DFT results

At the MACE-MPA-0 (machine-learned potential) level, neutral interstitial oxygen (O_i) in Rh4MgSr (No. 216) (24-atom host supercell, chemical potentials taken from the elemental phases) shows a formation energy of -1.5 eV.
At the DFT (r2SCAN) level, the (110) surface of Mg2Y3In (P4/mmm) (10.6 Å film) shows a DOS within ~0.2 eV of EF of 1.156 states/eV per atom.
According to rVV10, a 2D sheet of SbAsTe3 (No. 62) (number of layers: 3) has a computed lowest direct band-gap energy E_dir of 0.578 eV.
According to MACE-MPA-0 (machine-learned potential), SnInAg (No. 160) has a lowest q = 0 optical phonon frequency ν_opt (minus sign if imaginary) of 42.37 cm-1.
According to hybrid DFT (HSE06), W2MoO8 (No. 38) has a ΔHf of -1.9 eV per atom.
According to PET-OMat-S (machine-learned potential), a neutral nitrogen vacancy (VN) (site 1 of 3) in PbN3Cl (No. 11) (40-atom host supercell, chemical potentials taken from the elemental phases) has a formation energy of -0.7 eV.
At the MACE-MPA-0 (machine-learned potential) level, a nitrogen dopant on a sulfur site (NS) (site 2 of 7) in Nb2Hf2S7Te (No. 8) (1-in-14 replacement) (remark: doubtful: it includes the strain energy of another functional's geometry) shows an energy of substitution of 0.5 eV.
At the DFT-PBEsol level, MnFePtAl3 (I4/mmm) shows a mean atomic volume of 13 Å3/atom.
According to DFT (r2SCAN), a lithium dopant on a nickel site (LiNi) (next to 3 Fe, 6 Ni and 3 Pd) in Ni2Pd3CoFe2 (No. 160) (doped with 12.5% lithium) has a DOS within ~0.4 eV of EF of 0.865 states/eV per atom, a spin polarisation in the vicinity of the Fermi level of -61.85 %, a total spin moment per cell of 39.57 μ_B and a maximum local spin moment of 3.050 μ_B.
According to DFT-PBEsol, the (101) NiPt4V5 surface (No. 123) (7.9 Å thin film) has an electron work function of 4.6 eV.
At the DFT (r2SCAN) level, Sc2Al3Si2 (C2/m) shows a DOS within ~0.4 eV of EF of 0.291 states/eV per atom, a G_VRH of 77.86 GPa, a polycrystalline Young's modulus (Hill) of 186.2 GPa, a Poisson's ratio (Voigt–Reuss–Hill average) of 0.196, a longitudinal wave velocity of the polycrystalline aggregate of 8.042 km s⁻¹ and a transverse acoustic velocity vT in polycrystalline form of 4.945 km s⁻¹.
At the DFT (LDA) level, a (001) film of Ba3Pd3Cu (about 15 Å thick (on the ordered crystal's own axes)) shows a computed band gap of 0.0 eV.
At the DFT-PBEsol level, a (110)-oriented slab of Co2NbMg (film thickness ~11 Å) shows a magnetization M of 0.0 μB per atom.
According to hybrid DFT (HSE06), CuPdPt2Sc4 (No. 166) has a DOS within ~0.4 eV of EF of 0.474 states/eV per atom.
At the DFT (LDA) level, the (100) Al2ZnSc2 surface (No. 127) (9.8 Å thin film) shows a DOS within ~0.2 eV of EF of 0.922 states/eV per atom.
According to hybrid DFT (HSE06), the (100) surface of Ag2Cu7 (C2/m) (15.6 Å film) has a computed band gap of 0.0 eV.